DFT results

## a shorted capacitor of tetragonal (P4mm) BaTiO3 (001) between Al(001) electrodes, 17 cation planes thick, ending in BaO, fcc Al strained to fit the film, started as one domain, polarity named as it started, planes counted from the interface that the polarization points away from
r2SCAN+rVV10 results
remark: not checked against measurements; the film split into two opposed domains, so its polarization and field are only means; an electrode reconstructed
out-of-plane polar cation–anion displacement in cation layer 13: -0.09 Å
out-of-plane polar cation–anion displacement in cation layer 14: -0.15 Å
out-of-plane polar cation–anion displacement in cation layer 15: -0.16 Å
out-of-plane polar cation–anion displacement in cation layer 16: -0.20 Å
out-of-plane polar cation–anion displacement in cation layer 17: -0.53 Å